{"compound": "K2HgSiSe4", "space_group": "I-4", "method": "GGA-PBE", "computed smallest direct gap [eV]": 1.503}
{"compound": "CoIrRuW", "space_group": "Pmmm, No. 47", "system": "+0.75% [100] uniaxial strain", "method": "optB88-vdW", "density of states within about 0.2 eV of the Fermi level [states/eV per atom]": 0.542, "mean Fermi velocity [10⁵ m/s]": 4.641, "energy relative to the unstrained cell [meV/atom]": 0.862, "uniaxial stress, positive in tension [GPa]": 2.502}